Q: What does r²SCAN give for HfZr$_{3}$O$_{8}$ in I$\bar{4}$2m, No. 121 (remark: doubtful: two programs disagree under PBEsol)?
A: The mean κ$_{lat}$ (T = 300 K) is 3.617 W/(m·K) and the isotropic average of the lattice thermal conductivity tensor at room temperature in the absence of isotopic disorder is 3.622 W/(m·K).